{"compound": "ordered Ge₁.₅Si₁.₅N₄", "space_group": "R3", "method": "GGA-PBE", "lattice constant a [Å]": 9.440, "lattice constant c [Å]": 5.796, "density [g/cm³]": 4.613, "mean distance to the nearest neighbour [Å]": 1.774, "shortest distance from Ge to its first shell of neighbours [Å]": 1.823, "longest distance from Ge to its first shell of neighbours [Å]": 1.875}
{"compound": "Si2CGe", "space_group": "P3m1", "system": "-3% biaxial strain in the (0001) plane", "method": "GFN1-xTB (tight binding)", "density of states within about 0.4 eV of the Fermi level [states/eV per atom]": 0.154, "energy relative to the unstrained cell [meV/atom]": 21.36, "mean in-plane stress, positive in tension [GPa]": -6.649}
{"compound": "HfMoN₂", "space_group": "P4/mmm", "system": "on the lattice of TiMoN2", "method": "PET-OMAD-S (machine-learned potential)", "bulk modulus [GPa]": 460}
{"compound": "rock salt EuO", "system": "+1% uniaxial strain along [111], other dimensions held", "observed": "unstrained EuO (rock salt, Fm-3m): ordered moment 6.9 μB (for Eu)", "method": "LDA", "mean Fermi velocity [10⁵ m/s]": 1.370, "largest spin moment on one atom [μB]": 6.670}